First-principles data

When the Fe 2p3/2 core level of Fe₂TeO₆ in P4₂/mnm, no. 136 is calculated with HSE06, the binding energy from the valence band top is 706.88 eV.
When electrons in chalcopyrite ZnSnAs₂ is calculated with r²SCAN+SOC (remark: The undoped crystal's own electrons and holes change the coefficient by 10 μV/K or more up to 10¹⁸ per cm³ at 900 K, and the second set's often at heavier doping and lower temperature too. Those values hang on the gap, and on giving electrons and holes the same relaxation time. r2SCAN usually makes a gap too narrow. HSE06 gives these bands a gap of 0.71 eV), the Seebeck coefficient at 600 K (doping 1e+18 per cm³) is -169 μV/K and the Seebeck coefficient at 600 K (doping 1e+19 per cm³) is -80 μV/K.